First-principles data

r²SCAN predicts that B3P4N3Se2 (No. 143) has a net magnetization of 0.00 μB/atom.
r²SCAN gives NaHCl2 (No. 58) a net magnetization of 0.00 μB/atom.
r2SCAN+rVV10 gives Hg2UO4 (No. 10) a net magnetization of 0.00 μB/atom.
r2SCAN+rVV10 predicts that Ti2AlB2 (No. 166) has a net magnetization of 0.00 μB/atom.